At the PET-OMat-S (machine-learned potential) level, CoPdGe2 (P21) shows a compression modulus of 106 GPa.
At the PET-OMAD-S (machine-learned potential) level, sodium carbide (I4_1/acd) ((001)-plane biaxial strain: +1.5%) shows an energy difference ΔE with respect to the unstrained lattice of 1.562 meV atom⁻¹ and an average in-plane stress (tensile positive) of 0.941 GPa.
According to PBE+D3(BJ)+SOC, rock-salt cesium bromide has a calculated bandgap energy of 4.1 eV. In the lab, CsBr (Pm-3m) shows a band gap of 7.3 eV.
According to GW (G0W0 from PBE), ordered W0.5Mo0.5Te2 (P-6m2) has a calculated bandgap energy of 1.0 eV.